GGA-PBEsol predicts that (Al, Ta) co-doped rutile TiO₂ with 1 Al and 1 Ta on Ti sites in 8 formula units ((101) film with in-plane lattice fixed to RuO₂, most favorable arrangement found, P1 symmetry, in the ideal rutile frame, one domain, fixed-cell response at 0 K) (remark: the same calculation in r2SCAN+rVV10 missed its lab check; for one orientation of the dopants; undoped rutile TiO2 comes out much too soft) has a permittivity between fields of ±1 MV/cm (normal to the film) of 124, a polarization induced by 1 MV/cm (normal to the film, in the stiffer sense) of 10.00 μC/cm² and an energy density stored at 1 MV/cm (normal to the film, in the stiffer sense) of 4.75 J/cm³.

r²SCAN+rVV10 with PBEsol's Born charges and ε∞ predicts that TiO₂:Al (rutile, 2 Al_Ti + 1 V_O in 8 f.u.) ((101) film with in-plane lattice fixed to MoO₂, most favorable arrangement found, P1 symmetry, in the ideal rutile frame, one domain, fixed-cell response at 0 K) (remark: this method missed its lab check; the cell is polar, so this may be a frozen ferroelectric's response; undoped rutile TiO2 comes out much too soft) has a permittivity between fields of ±1 MV/cm (normal to the film) of 65.2, a polarization induced by 1 MV/cm (normal to the film, in the stiffer sense) of 5.55 μC/cm² and an energy density stored at 1 MV/cm (normal to the film, in the stiffer sense) of 2.70 J/cm³.

DFT-LDA gives rutile-type TiO₂ with 1 Sn substituted for Ti per 8 formula units (film orientation: (001), biaxial strain: 0%, SG: C2/m, axes: ideal rutile cell, a ≤ b, T: 0 K, single domain, constant strain) (remark: the same calculation in r2SCAN+rVV10 missed its lab check; undoped rutile TiO2 comes out much too soft) a permittivity between fields of ±1 MV/cm (normal to the film) of 164, a polarization induced by 1 MV/cm (normal to the film) of 14.41 μC/cm² and an energy density stored at 1 MV/cm (normal to the film) of 6.61 J/cm³.

r²SCAN+rVV10 with PBEsol's Born charges and ε∞ gives rutile TiO2 ((100) film at -2% biaxial strain, space group Pnnm, the ideal rutile cell's axes, single domain at 0 K and fixed strain) (remark: this method missed its lab check; undoped rutile TiO2 comes out much too soft) a permittivity between fields of ±1 MV/cm (normal to the film) of 187, a polarization induced by 1 MV/cm (normal to the film) of 16.43 μC/cm² and an energy density stored at 1 MV/cm (normal to the film) of 7.68 J/cm³.

r²SCAN+rVV10 with PBEsol's Born charges and ε∞ predicts that Ca-doped anatase TiO₂ with 1 Ca on the Ti sublattice and 2 H at interstitial sites per 8 f.u. (most stable ordering identified (P1), optimized at zero stress, undistorted anatase axes labeled so that a ≤ b, single-domain state at 0 K and fixed strain) (remark: this method missed its lab check; the cell is polar, so this may be a frozen ferroelectric's response) has a permittivity between fields of ±1 MV/cm (along b) of 41.8, a polarization induced by 1 MV/cm (along b, in the stiffer sense) of 3.53 μC/cm², an energy density stored at 1 MV/cm (along b, in the stiffer sense) of 1.73 J/cm³, a polarization induced by 1 MV/cm (along b, in the softer sense) of 3.69 μC/cm² and an energy density stored at 1 MV/cm (along b, in the softer sense) of 1.84 J/cm³.

GGA-PBEsol gives perovskite SrTiO3 with 6 Hf for Ti in 8 formula units (one quasi-random cell, stress-free, space group P21, pseudocubic axes a ≤ b ≤ c, single domain at 0 K and fixed strain) (remark: not checked against measurements; the cell is polar, so this may be a frozen ferroelectric's response; omits the quantum motion that keeps real SrTiO3 non-polar) a permittivity between fields of ±1 MV/cm (along a) of 47.9, a polarization induced by 1 MV/cm (along a) of 4.16 μC/cm² and an energy density stored at 1 MV/cm (along a) of 2.06 J/cm³.

r²SCAN+rVV10 with PBEsol's Born charges and ε∞ predicts that (In, Cl) co-doped anatase TiO₂ (2 In_Ti + 2 Cl_O in 8 f.u.) (most stable arrangement identified, unstressed, Cm (No. 8), ideal anatase frame with a ≤ b, mechanically clamped monodomain at 0 K) (remark: this method missed its lab check; the anatase cell is probably only metastable) has a permittivity between fields of ±1 MV/cm (along a) of 19.9, a polarization induced by 1 MV/cm (along a) of 1.67 μC/cm² and an energy density stored at 1 MV/cm (along a) of 0.84 J/cm³.

DFT-LDA gives (Al, Ta) co-doped rutile TiO₂ with 1 Al and 1 Ta on Ti sites in 8 formula units ((101) film with in-plane lattice fixed to IrO₂, most favorable arrangement found, P1 symmetry, in the ideal rutile frame, one domain, fixed-cell response at 0 K) (remark: the same calculation in r2SCAN+rVV10 missed its lab check; for one orientation of the dopants; undoped rutile TiO2 comes out much too soft) a permittivity between fields of ±1 MV/cm (normal to the film) of 102, a polarization induced by 1 MV/cm (normal to the film, in the stiffer sense) of 8.32 μC/cm² and an energy density stored at 1 MV/cm (normal to the film, in the stiffer sense) of 4.04 J/cm³.

GGA-PBEsol gives a rutile TiO₂/SnO₂ (101) superlattice (1 and 1 cation planes in turn, stress-free, space group Pc, the ideal rutile cell's axes, single domain at 0 K and fixed strain) (remark: the same calculation in r2SCAN+rVV10 missed its lab check; the cell is polar, so this may be a frozen ferroelectric's response; undoped rutile TiO2 comes out much too soft) a permittivity between fields of ±1 MV/cm (normal to the layers) of 24.2, a polarization induced by 1 MV/cm (normal to the layers) of 2.06 μC/cm² and an energy density stored at 1 MV/cm (normal to the layers) of 1.03 J/cm³.

GGA-PBEsol gives rock-salt-structured MgO with Mg-site Be substitution (4 in 16 f.u.) (one quasi-random cell, (111) film at -1% biaxial strain, space group P1, pseudocubic axes a ≤ b ≤ c, single domain at 0 K and fixed strain) (remark: not checked against measurements; for one orientation of the dopants; r2SCAN+rVV10 misses the rise in permittivity seen in real (Be,Mg)O films) a permittivity between fields of ±1 MV/cm (normal to the film) of 9.42, a polarization induced by 1 MV/cm (normal to the film) of 0.75 μC/cm² and an energy density stored at 1 MV/cm (normal to the film) of 0.37 J/cm³.

r²SCAN+rVV10 with PBEsol's Born charges and ε∞ gives perovskite SrTiO3 with 6 Ca for Sr in 8 formula units (one quasi-random cell, stress-free, space group P42mc, pseudocubic axes a ≤ b ≤ c, single domain at 0 K and fixed strain) (remark: this method missed its lab check; the perovskite cell's tilts and polarity may come from its cation order; the cell is polar, so this may be a frozen ferroelectric's response; omits the quantum motion that keeps real SrTiO3 non-polar) a permittivity between fields of ±1 MV/cm (along b) of 138, a polarization induced by 1 MV/cm (along b) of 12.13 μC/cm² and an energy density stored at 1 MV/cm (along b) of 5.56 J/cm³.

r²SCAN+rVV10 with PBEsol's Born charges and ε∞ gives a rutile cell of 8 TiO₂ formula units with substitution of 1 Mg for Ti and 2 F for O (lowest arrangement found, stress-free, space group C2/m, the ideal rutile cell's axes a ≤ b, single domain at 0 K and fixed strain) (remark: this method missed its lab check; undoped rutile TiO2 comes out much too soft) a permittivity between fields of ±1 MV/cm (along b) of 97.7, a polarization induced by 1 MV/cm (along b) of 8.56 μC/cm² and an energy density stored at 1 MV/cm (along b) of 3.83 J/cm³.

r²SCAN+rVV10 with PBEsol's Born charges and ε∞ predicts that In-doped anatase TiO₂ with 1 In on the Ti sublattice and 1 Li at interstitial sites per 8 f.u. (most stable arrangement identified, unstressed, Cm (No. 8), ideal anatase frame with a ≤ b, mechanically clamped monodomain at 0 K) (remark: this method missed its lab check; the cell is polar, so this may be a frozen ferroelectric's response) has a permittivity between fields of ±1 MV/cm (along b) of 90.1, a polarization induced by 1 MV/cm (along b) of 7.89 μC/cm² and an energy density stored at 1 MV/cm (along b) of 3.47 J/cm³.

r²SCAN+rVV10 with PBEsol's Born charges and ε∞ gives (La, Na) co-doped Ruddlesden-Popper Sr₂TiO₄ (1 La and 1 Na on Sr sites per 4 formula units) (lowest arrangement found, stress-free, space group Cm, the ideal Ruddlesden-Popper cell's axes a ≤ b, single domain at 0 K and fixed strain) (remark: this method missed its lab check; the cell is polar, so this may be a frozen ferroelectric's response) a permittivity between fields of ±1 MV/cm (along a) of 93.6, a polarization induced by 1 MV/cm (along a) of 8.20 μC/cm² and an energy density stored at 1 MV/cm (along a) of 2.63 J/cm³.

DFT-LDA predicts that the 8-formula-unit SrTiO₃ perovskite supercell with 4 Ba substituted for Sr (one quasi-random cell, (110) film at +2% biaxial strain, space group Cc, pseudocubic axes a ≤ b, single domain at 0 K and fixed strain) (remark: the same calculation in r2SCAN+rVV10 missed its lab check; for one orientation of the dopants; seems to include a switch that may be irreversible; the cell is polar, so this may be a frozen ferroelectric's response; omits the quantum motion that keeps real SrTiO3 non-polar) has a permittivity between fields of ±1 MV/cm (normal to the film) of 256, a polarization induced by 1 MV/cm (normal to the film) of 22.58 μC/cm² and an energy density stored at 1 MV/cm (normal to the film) of 8.30 J/cm³.

r²SCAN+rVV10 with PBEsol's Born charges and ε∞ gives perovskite SrTiO3 with 1 Hf for Ti in 4 formula units ((111) film at +2% biaxial strain, space group P1, pseudocubic axes a ≤ b ≤ c, single domain at 0 K and fixed strain) (remark: this method missed its lab check; for one orientation of the dopants; the cell is polar, so this may be a frozen ferroelectric's response; omits the quantum motion that keeps real SrTiO3 non-polar) a permittivity between fields of ±1 MV/cm (normal to the film) of 67.0, a polarization induced by 1 MV/cm (normal to the film, in the stiffer sense) of 5.78 μC/cm² and an energy density stored at 1 MV/cm (normal to the film, in the stiffer sense) of 2.94 J/cm³.

GGA-PBEsol predicts that TiO₂ (anatase, 8 f.u. cell, 1 Hf in place of Ti) (stress-free, space group P-42m, the ideal anatase cell's axes a ≤ b, single domain at 0 K and fixed strain) (remark: the same calculation in r2SCAN+rVV10 missed its lab check) has a permittivity between fields of ±1 MV/cm (along b) of 76.4, a polarization induced by 1 MV/cm (along b) of 6.67 μC/cm² and an energy density stored at 1 MV/cm (along b) of 3.15 J/cm³.

r²SCAN+rVV10 with PBEsol's Born charges and ε∞ gives a rutile TiO₂/SiO₂ (110) superlattice (1 and 1 cation planes in turn, stress-free, space group Pmm2, the ideal rutile cell's axes a ≤ b, single domain at 0 K and fixed strain) (remark: this method missed its lab check; the cell is polar, so this may be a frozen ferroelectric's response; undoped rutile TiO2 comes out much too soft) a permittivity between fields of ±1 MV/cm (normal to the layers) of 24.9, a polarization induced by 1 MV/cm (normal to the layers) of 2.12 μC/cm² and an energy density stored at 1 MV/cm (normal to the layers) of 1.06 J/cm³.

r²SCAN+rVV10 with PBEsol's Born charges and ε∞ predicts that (Nd, F) co-doped anatase TiO₂ (1 Nd_Ti + 1 F_O in 8 f.u.) (most stable arrangement identified, unstressed, Cm (No. 8), ideal anatase frame with a ≤ b, mechanically clamped monodomain at 0 K) (remark: this method missed its lab check; the cell is polar, so this may be a frozen ferroelectric's response; its symmetry isn't settled) has a permittivity between fields of ±1 MV/cm (along b) of 104, a polarization induced by 1 MV/cm (along b) of 9.12 μC/cm² and an energy density stored at 1 MV/cm (along b) of 3.69 J/cm³.

GGA-PBEsol predicts that RP Sr₃Sn₂O₇ (stress-free, space group Cmc21, the ideal Ruddlesden-Popper cell's axes a ≤ b, single domain at 0 K and fixed strain) (remark: not checked against measurements) has a permittivity between fields of ±1 MV/cm (along b) of 17.7, a polarization induced by 1 MV/cm (along b, in the stiffer sense) of 1.47 μC/cm², an energy density stored at 1 MV/cm (along b, in the stiffer sense) of 0.73 J/cm³, a polarization induced by 1 MV/cm (along b, in the softer sense) of 1.49 μC/cm² and an energy density stored at 1 MV/cm (along b, in the softer sense) of 0.74 J/cm³.

GGA-PBEsol gives a rutile TiO₂/ZrO₂ (100) superlattice (1 and 3 cation planes in turn, stress-free, space group P2, the ideal rutile cell's axes, single domain at 0 K and fixed strain) (remark: the same calculation in r2SCAN+rVV10 missed its lab check; the cell is polar, so this may be a frozen ferroelectric's response; undoped rutile TiO2 comes out much too soft) a permittivity between fields of ±1 MV/cm (normal to the layers) of 39.4, a polarization induced by 1 MV/cm (normal to the layers) of 3.40 μC/cm² and an energy density stored at 1 MV/cm (normal to the layers) of 1.69 J/cm³.

r²SCAN+rVV10 with PBEsol's Born charges and ε∞ predicts that the 4-formula-unit SrTiO₃ perovskite supercell with 1 Zr substituted for Ti ((111) film at -2% biaxial strain, space group P1, pseudocubic axes a ≤ b ≤ c, single domain at 0 K and fixed strain) (remark: this method missed its lab check; for one orientation of the dopants; seems to include a switch that may be irreversible; the cell is polar, so this may be a frozen ferroelectric's response; omits the quantum motion that keeps real SrTiO3 non-polar) has a permittivity between fields of ±1 MV/cm (normal to the film) of 207, a polarization induced by 1 MV/cm (normal to the film, in the stiffer sense) of 8.83 μC/cm² and an energy density stored at 1 MV/cm (normal to the film, in the stiffer sense) of 3.56 J/cm³.

DFT-LDA predicts that RP Sr₂TiO₄ ((001) epilayer, in-plane strain 0%, space group I4/mmm, Ruddlesden-Popper prototype axes a ≤ b, monodomain, strain clamped, T = 0 K) (remark: the same calculation in r2SCAN+rVV10 missed its lab check) has a permittivity between fields of ±1 MV/cm (normal to the film) of 18.5, a polarization induced by 1 MV/cm (normal to the film) of 1.55 μC/cm² and an energy density stored at 1 MV/cm (normal to the film) of 0.77 J/cm³.

DFT-LDA gives the 4-formula-unit SrTiO₃ perovskite supercell with 3 Ba substituted for Sr (lowest arrangement found, (110) film at -2% biaxial strain, space group Pmm2, pseudocubic axes a ≤ b, single domain at 0 K and fixed strain) (remark: the same calculation in r2SCAN+rVV10 missed its lab check; for one orientation of the dopants; seems to include a switch that may be irreversible; the cell is polar, so this may be a frozen ferroelectric's response; omits the quantum motion that keeps real SrTiO3 non-polar) a permittivity between fields of ±1 MV/cm (normal to the film) of 333, a polarization induced by 1 MV/cm (normal to the film, in the stiffer sense) of 6.02 μC/cm² and an energy density stored at 1 MV/cm (normal to the film, in the stiffer sense) of 2.78 J/cm³.